adsorbate-free Ge(100) with tilted dimers in a p(2×2) arrangement, band of the rock of CH3 bonded to N (mixed with the antisymmetric N-C stretch of CH3 bonded to N; the 3rd highest in wavenumber of 3 such; 7 modes per cell) at the reacting site after the step Hf(NMe2)4 → Hf(NMe2)3* + NMe2*, lateral cell size 1.3 nm² by rev-vdW-DF2 (remark: the product may have lower forms) -> intensity-weighted mean harmonic frequency 1045 cm-1
HfO2 in Pca21, N on O's site next to Si on Hf's site, charge +1, at a 3-fold site of O, C1 symmetry, local vibrational mode: the 2nd highest of 3, mainly a stretch of O-Si by PBEsol at r2SCAN's lattice (remark: its lab check passed, but had no case like this) -> harmonic frequency 838 cm-1
saturated GaN(10$\bar{1}$0) with one Ga–NH$_{2}$ bond per topmost Ga and one N–H bond per topmost N, band of the symmetric N-H stretch of weakly hydrogen-bonded NH2 bonded to Ga (4 modes per cell) at the reacting site before the step N-H* + HfCl4 → N-HfCl3* + HCl, lateral cell size 1.0 nm² by PBEsol -> intensity-weighted mean harmonic frequency 3270 cm-1
hexagonal La$_{2}$O$_{3}$(0001) hydroxylated to 10.0 OH groups per nm², band of the antisymmetric La-O stretch of O bonded to Hf and three La (one mode per cell) at the reacting site after the step O-HfCl3* + H2O → O-HfCl2(OH)* + HCl (earlier: HfCl4 binds at O-H and loses Cl as HCl), lateral cell size 1.2 nm² by rev-vdW-DF2 (remark: such values missed their lab check in r2SCAN+rVV10; one of several forms of this termination; the product may have lower forms; less sure, as it couples to atoms that were held) -> harmonic vibrational frequency 422 cm-1
a-InGaZnO$_{4}$ (6.9 OH/nm²), band of the bend of OH bonded to Ga (mixed with the bend of OH bonded to Ga and Hf; the lower in wavenumber of 2 such; one mode per cell) at the reacting site after the step O-HfCl3* + H2O → O-HfCl2(OH)* + HCl (earlier: HfCl4 binds at O-H and loses Cl as HCl), lateral cell size 1.2 nm² by r2SCAN+rVV10 (remark: such values missed their lab check in r2SCAN+rVV10; one small patch, and a learned potential made the glass; other bonds also changed, which the equation doesn't show; the product may have lower forms) -> harmonic vibrational frequency 852 cm-1
OH-terminated α-cristobalite SiO$_{2}$(101) with 4.9 single Si-OH groups per nm², band of the Si-O stretch of O bonded to Hf and Si (mixed with the Hf-O stretch of O bonded to Hf and Si; one mode per cell) at the reacting site after the step O-HfI3* + H2S → O-HfI2(SH)* + HI (earlier: HfI4 binds at O-H and loses I as HI), lateral cell size 1.6 nm² by PBEsol (remark: such values missed their lab check in r2SCAN+rVV10; the product may have lower forms) -> harmonic vibrational frequency 1007 cm-1
Ir(111), with a quarter layer of O in fcc hollows (2×2), band of the bend of CH bonded to two C and Ir (mixed with the C-C stretch of CH bonded to two C and Ir; the 2nd highest in wavenumber of 6 such; one mode per cell) at the reacting site after the step RuCp2 → Ru(C5H5)* + C5H5*, 1.0 nm² cell by PBEsol (remark: such values missed their lab check in r2SCAN+rVV10; the product may have lower forms) -> harmonic vibrational frequency 1295 cm-1
zinc-blende indium(III) phosphide, Si–N complex (Si$_{\mathrm{In}}$–N$_{\mathrm{P}}$), charge +1, C3v symmetry, local vibrational mode: the 2nd highest of 6, 2-fold degenerate by PBEsol at r2SCAN's lattice -> harmonic mode frequency ω (64-site supercell, Brillouin zone sampled at one point) 393 cm-1